amorphous In-Zn oxide (In:Zn = 5:1), In atom (neighbours O at 2.07, 2.14, 2.16 and 2.33 Å; H at 1.81 Å; nearest metal Zn at 3.30 Å; 1.81 Å from the defect) at an O vacancy holding two H (charge +2; as one H on metal and a hydroxyl; the missing O was bonded to 3 In; nearest metals In at 1.9 Å, In at 2.2 Å, In at 2.7 Å, In at 3.1 Å and In at 3.3 Å)
functional: r2SCAN
remark: not checked against measurements; a learned potential made the glass; without the cell's charged background, about 0.2 eV higher per unit of positive charge; with the core hole its sign may differ
In 1s binding energy shift in the initial-state approximation, relative to the In mean in the pristine film: 0.81 eV
In 1s binding energy shift without final-state effects, relative to the same atom in the absence of the defect: 0.60 eV

amorphous In-Zn mixed oxide with a molar In-to-Zn ratio of 2:1, In atom (bonded to 5 O; 3.20 Å from the defect) at an O vacancy holding one H (charge +1; as H on metal; the missing O was bonded to 3 In; nearest metals In at 2.0 Å, In at 2.3 Å, In at 2.4 Å, In at 3.1 Å and In at 3.2 Å)
functional: r2SCAN
remark: not checked against measurements; a learned potential made the glass; the structure isn't a minimum in HSE06; without the cell's charged background, about 0.2 eV higher per unit of positive charge; with the core hole its sign may differ
In 1s binding energy shift in the initial-state approximation, relative to the In mean in the pristine film: 0.46 eV
In 1s binding energy shift without final-state effects, relative to the same atom in the absence of the defect: -0.05 eV

amorphous phase of In-Ga-Zn-O with 2:3:1 cation stoichiometry, In atom (bonded to 6 O; 3.13 Å from the defect) at interstitial H (charge -1; as a hydroxyl; nearest metals Ga at 2.3 Å, In at 2.7 Å, In at 2.8 Å, In at 3.1 Å and Ga at 3.2 Å)
functional: r2SCAN
remark: not checked against measurements; a learned potential made the glass; it may ionize in a larger cell; metals trap two of the electrons, and in HSE06 such forms are almost never as stable as charge +1; without the cell's charged background, about 0.2 eV higher per unit of positive charge; with the core hole its sign may differ
In 1s binding energy shift in the initial-state approximation, relative to the In mean in the pristine film: 0.26 eV
In 1s binding energy shift without final-state effects, relative to the same atom in the absence of the defect: -0.21 eV

amorphous phase of In-Ga-Zn-O with 4:1:1 cation stoichiometry, In atom (with a share of the trapped electrons; neighbours O at 2.12, 2.20, 2.28 and 2.36 Å; nearest metal In at 3.16 Å; 1.87 Å from the defect) at an O vacancy holding one H (charge -1; as H on metal; the missing O was bonded to 4 In; nearest metals In at 1.9 Å, In at 1.9 Å, In at 2.2 Å, In at 2.7 Å and In at 3.9 Å)
functional: r2SCAN
remark: not checked against measurements; a learned potential made the glass; it may ionize in a larger cell; metals trap two of the electrons, and in HSE06 such forms are almost never as stable as charge +1; without the cell's charged background, about 0.2 eV higher per unit of positive charge; with the core hole its sign may differ
In 1s binding energy shift in the initial-state approximation, relative to the In mean in the pristine film: 0.15 eV
In 1s binding energy shift without final-state effects, relative to the same atom in the absence of the defect: -0.08 eV

amorphous In-Ga mixed oxide with a molar In-to-Ga ratio of 2:1, In atom (bonded to 6 O; 3.31 Å from the defect) at interstitial H (charge +1; as a hydroxyl; nearest metals In at 2.5 Å, In at 2.6 Å, In at 2.8 Å, Ga at 2.9 Å and In at 3.0 Å)
functional: r2SCAN
remark: not checked against measurements; a learned potential made the glass; includes a lasting rearrangement of the glass; without the cell's charged background, about 0.2 eV higher per unit of positive charge; with the core hole its sign may differ
In 1s binding energy shift in the initial-state approximation, relative to the In mean in the pristine film: -0.15 eV
In 1s binding energy shift without final-state effects, relative to the same atom in the absence of the defect: -0.06 eV

amorphous phase of In-Ga-Zn-O with 1:2:1 cation stoichiometry, In atom (bonded to 5 O and 1 H; to 5 O without the defect; 2.29 Å from the defect) at an O vacancy holding one H (charge -1; as H on metal; the missing O was bonded to 2 In and 1 Ga; nearest metals Zn at 1.6 Å, Ga at 1.7 Å, In at 2.3 Å, In at 2.5 Å and In at 3.7 Å)
functional: r2SCAN
remark: not checked against measurements; a learned potential made the glass; metals trap two of the electrons, and in HSE06 such forms are almost never as stable as charge +1; without the cell's charged background, about 0.2 eV higher per unit of positive charge; with the core hole its sign may differ
In 1s binding energy shift in the initial-state approximation, relative to the In mean in the pristine film: 0.02 eV
In 1s binding energy shift without final-state effects, relative to the same atom in the absence of the defect: 0.18 eV

amorphous phase of In-Ga-Zn-O with 5:1:6 cation stoichiometry, In atom (bonded to 5 O; to 4 O without the defect; 2.86 Å from the defect) at an O vacancy holding two H (charge 0; as one H on metal and a hydroxyl; the missing O was bonded to 2 In and 1 Ga; nearest metals Ga at 1.9 Å, In at 2.3 Å, In at 2.5 Å, Zn at 3.2 Å and Zn at 3.8 Å)
functional: r2SCAN
remark: not checked against measurements; a learned potential made the glass; it may ionize in a larger cell; with the core hole its sign may differ
In 1s binding energy shift in the initial-state approximation, relative to the In mean in the pristine film: 0.41 eV
In 1s binding energy shift without final-state effects, relative to the same atom in the absence of the defect: -0.14 eV

amorphous phase of In-Ga-Zn-O with 10:1:1 cation stoichiometry, In atom (bonded to 5 O; 3.95 Å from the defect) (the higher in shift of 2 such) at an O vacancy (charge +2; the missing O was bonded to 4 In; nearest metals In at 2.1 Å, In at 2.4 Å, In at 2.4 Å, In at 2.7 Å and In at 3.6 Å)
functional: r2SCAN
remark: not checked against measurements; a learned potential made the glass; without the cell's charged background, about 0.2 eV higher per unit of positive charge; with the core hole its sign may differ
In 1s binding energy shift in the initial-state approximation, relative to the In mean in the pristine film: 0.17 eV
In 1s binding energy shift without final-state effects, relative to the same atom in the absence of the defect: 0.22 eV

amorphous In-Ga-Zn oxide (In:Ga:Zn = 3:1:1), In atom (bonded to 6 O; 3.60 Å from the defect) at interstitial H (charge -1; as H on metal; nearest metals Zn at 1.6 Å, In at 2.0 Å, In at 2.7 Å, Ga at 3.1 Å and In at 3.4 Å)
functional: r2SCAN
remark: not checked against measurements; a learned potential made the glass; usually not the lowest form at this charge; without the cell's charged background, about 0.2 eV higher per unit of positive charge; with the core hole its sign may differ
In 1s binding energy shift in the initial-state approximation, relative to the In mean in the pristine film: 0.43 eV
In 1s binding energy shift without final-state effects, relative to the same atom in the absence of the defect: -0.02 eV

amorphous In-Ga-Zn oxide (In:Ga:Zn = 3:2:1), In atom (bonded to 5 O; 3.25 Å from the defect) at an O vacancy holding one H (charge +1; as H on metal; the missing O was bonded to 3 In; nearest metals In at 2.0 Å, In at 2.5 Å, In at 3.2 Å, In at 3.3 Å and Ga at 3.5 Å)
functional: r2SCAN
remark: not checked against measurements; a learned potential made the glass; without the cell's charged background, about 0.2 eV higher per unit of positive charge; with the core hole its sign may differ
In 1s binding energy shift in the initial-state approximation, relative to the In mean in the pristine film: 0.39 eV
In 1s binding energy shift without final-state effects, relative to the same atom in the absence of the defect: 0.14 eV

amorphous In-Ga-Zn oxide (In:Ga:Zn = 1:3:6), In atom (bonded to 6 O; 3.37 Å from the defect) at interstitial H (charge +1; as a hydroxyl; nearest metals Ga at 2.4 Å, Ga at 2.5 Å, Zn at 2.8 Å, In at 3.4 Å and Zn at 3.5 Å)
functional: r2SCAN
remark: not checked against measurements; a learned potential made the glass; without the cell's charged background, about 0.2 eV higher per unit of positive charge; with the core hole its sign may differ
In 1s binding energy shift in the initial-state approximation, relative to the In mean in the pristine film: -0.18 eV
In 1s binding energy shift without final-state effects, relative to the same atom in the absence of the defect: 0.10 eV

amorphous In-Zn mixed oxide with a molar In-to-Zn ratio of 1:2, In atom (bonded to 6 O; 3.86 Å from the defect) at interstitial H (charge -1; as a hydroxyl; nearest metals Zn at 2.5 Å, Zn at 2.6 Å, Zn at 2.6 Å, In at 2.7 Å and In at 2.7 Å)
functional: r2SCAN
remark: not checked against measurements; a learned potential made the glass; it may ionize in a larger cell; metals trap two of the electrons, and in HSE06 such forms are almost never as stable as charge +1; includes a lasting rearrangement of the glass; without the cell's charged background, about 0.2 eV higher per unit of positive charge; with the core hole its sign may differ
In 1s binding energy shift in the initial-state approximation, relative to the In mean in the pristine film: -0.07 eV
In 1s binding energy shift without final-state effects, relative to the same atom in the absence of the defect: 0.04 eV

amorphous In-Ga mixed oxide with a molar In-to-Ga ratio of 3:1, In atom (bonded to 6 O; 2.99 Å from the defect) at interstitial H (charge -1; as a hydroxyl; nearest metals In at 2.6 Å, In at 2.6 Å, In at 3.0 Å, In at 3.0 Å and Ga at 3.2 Å)
functional: r2SCAN
remark: not checked against measurements; a learned potential made the glass; it may ionize in a larger cell; metals trap two of the electrons, and in HSE06 such forms are almost never as stable as charge +1; includes a lasting rearrangement of the glass; without the cell's charged background, about 0.2 eV higher per unit of positive charge; with the core hole its sign may differ
In 1s binding energy shift in the initial-state approximation, relative to the In mean in the pristine film: 0.11 eV
In 1s binding energy shift without final-state effects, relative to the same atom in the absence of the defect: 0.10 eV

amorphous phase of In-Ga-Zn-O with 2:1:3 cation stoichiometry, In atom (bonded to 6 O; 3.37 Å from the defect) at interstitial H (charge -1; as H on metal; nearest metals Zn at 1.6 Å, In at 1.9 Å, Zn at 2.4 Å, Zn at 2.5 Å and Ga at 2.9 Å)
functional: r2SCAN
remark: not checked against measurements; a learned potential made the glass; usually not the lowest form at this charge; without the cell's charged background, about 0.2 eV higher per unit of positive charge; with the core hole its sign may differ
In 1s binding energy shift in the initial-state approximation, relative to the In mean in the pristine film: 0.04 eV
In 1s binding energy shift without final-state effects, relative to the same atom in the absence of the defect: 0.11 eV

amorphous phase of In-Ga-Zn-O with 2:1:1 cation stoichiometry, In atom (bonded to 6 O; 3.89 Å from the defect) at an O vacancy with one H 2.6 Å away (charge -1; as H on metal; the missing O was bonded to 2 In and 2 Zn; the metals nearest to the vacant site are Zn at 1.6 Å, In at 1.9 Å, In at 2.1 Å, Zn at 2.5 Å and Zn at 3.5 Å)
functional: r2SCAN
remark: not checked against measurements; a learned potential made the glass; metals trap two of the electrons, and in HSE06 such forms are almost never as stable as charge +1; without the cell's charged background, about 0.2 eV higher per unit of positive charge; with the core hole its sign may differ
In 1s binding energy shift in the initial-state approximation, relative to the In mean in the pristine film: 0.04 eV
In 1s binding energy shift without final-state effects, relative to the same atom in the absence of the defect: -0.09 eV

amorphous phase of In-Ga-Zn-O with 2:1:2 cation stoichiometry, In atom (bonded to 5 O; 3.30 Å from the defect) at an O vacancy (charge +2; the missing O was bonded to 2 In, 1 Ga and 1 Zn; nearest metals Ga at 2.1 Å, Zn at 2.4 Å, In at 2.4 Å, In at 2.7 Å and Ga at 3.0 Å)
functional: r2SCAN
remark: not checked against measurements; a learned potential made the glass; includes a lasting rearrangement of the glass; without the cell's charged background, about 0.2 eV higher per unit of positive charge; with the core hole its sign may differ
In 1s binding energy shift in the initial-state approximation, relative to the In mean in the pristine film: -0.16 eV
In 1s binding energy shift without final-state effects, relative to the same atom in the absence of the defect: -0.01 eV

amorphous In-Ga-Zn oxide (In:Ga:Zn = 5:1:3), In atom (bonded to 6 O; 3.91 Å from the defect) at an O vacancy holding one H (charge -1; as H on metal; the missing O was bonded to 2 In and 2 Zn; nearest metals In at 1.7 Å, In at 2.0 Å, Zn at 2.3 Å, Zn at 2.9 Å and Ga at 3.6 Å)
functional: r2SCAN
remark: not checked against measurements; a learned potential made the glass; it may ionize in a larger cell; metals trap two of the electrons, and in HSE06 such forms are almost never as stable as charge +1; without the cell's charged background, about 0.2 eV higher per unit of positive charge; with the core hole its sign may differ
In 1s binding energy shift in the initial-state approximation, relative to the In mean in the pristine film: -0.33 eV
In 1s binding energy shift without final-state effects, relative to the same atom in the absence of the defect: -0.01 eV

amorphous In-Ga mixed oxide with a molar In-to-Ga ratio of 1:2, In atom (bonded to 5 O; 2.19 Å from the defect) at an O vacancy holding one H (charge -1; as H on metal; the missing O was bonded to 3 In and 1 Ga; nearest metals Ga at 1.8 Å, In at 2.2 Å, In at 2.4 Å, In at 2.7 Å and Ga at 2.8 Å)
functional: r2SCAN
remark: not checked against measurements; a learned potential made the glass; metals trap two of the electrons, and in HSE06 such forms are almost never as stable as charge +1; includes a lasting rearrangement of the glass; without the cell's charged background, about 0.2 eV higher per unit of positive charge; with the core hole its sign may differ
In 1s binding energy shift in the initial-state approximation, relative to the In mean in the pristine film: 0.35 eV
In 1s binding energy shift without final-state effects, relative to the same atom in the absence of the defect: 0.29 eV

amorphous phase of In-Ga-Zn-O with 1:4:1 cation stoichiometry, In atom (bonded to 5 O; 3.58 Å from the defect) at an O vacancy (charge 0; the missing O was bonded to 3 Ga; nearest metals Ga at 1.4 Å, Ga at 1.7 Å, Ga at 2.4 Å, Ga at 3.5 Å and In at 3.6 Å)
functional: r2SCAN
remark: not checked against measurements; a learned potential made the glass; with the core hole its sign may differ
In 1s binding energy shift in the initial-state approximation, relative to the In mean in the pristine film: -0.08 eV
In 1s binding energy shift without final-state effects, relative to the same atom in the absence of the defect: 0.07 eV

amorphous In2O3, In atom (with a share of the trapped electrons; neighbours O at 2.09, 2.13, 2.27 and 2.29 Å; nearest metal In at 2.82 Å; 2.5 Å from the defect) at interstitial H (charge -1; as a hydroxyl; nearest metals In at 2.5 Å, In at 2.6 Å, In at 2.8 Å, In at 2.9 Å and In at 3.3 Å)
functional: r2SCAN
remark: not checked against measurements; a learned potential made the glass; it may ionize in a larger cell; metals trap two of the electrons, and in HSE06 such forms are almost never as stable as charge +1; without the cell's charged background, about 0.2 eV higher per unit of positive charge; with the core hole its sign may differ
In 1s binding energy shift in the initial-state approximation, relative to the In mean in the pristine film: 0.49 eV
In 1s binding energy shift without final-state effects, relative to the same atom in the absence of the defect: 0.19 eV

amorphous In-Zn oxide (In:Zn = 1:5), In atom (bonded to 4 O; to 5 O without the defect; 2.57 Å from the defect) at an O vacancy (charge 0; the missing O was bonded to 1 In and 3 Zn; nearest metals Zn at 1.7 Å, Zn at 1.9 Å, Zn at 2.0 Å, In at 2.6 Å and Zn at 3.1 Å)
functional: r2SCAN
remark: not checked against measurements; a learned potential made the glass; it may ionize in a larger cell; with the core hole its sign may differ
In 1s binding energy shift in the initial-state approximation, relative to the In mean in the pristine film: 0.27 eV
In 1s binding energy shift without final-state effects, relative to the same atom in the absence of the defect: 0.32 eV

amorphous In-Ga mixed oxide with a molar In-to-Ga ratio of 1:1, In atom (bonded to 5 O; 3.71 Å from the defect) at interstitial H (charge -1; as a hydroxyl; nearest metals Ga at 2.4 Å, In at 2.7 Å, In at 2.8 Å, Ga at 3.0 Å and Ga at 3.1 Å)
functional: r2SCAN
remark: not checked against measurements; a learned potential made the glass; it may ionize in a larger cell; metals trap two of the electrons, and in HSE06 such forms are almost never as stable as charge +1; without the cell's charged background, about 0.2 eV higher per unit of positive charge; with the core hole its sign may differ
In 1s binding energy shift in the initial-state approximation, relative to the In mean in the pristine film: -0.21 eV
In 1s binding energy shift without final-state effects, relative to the same atom in the absence of the defect: 0.20 eV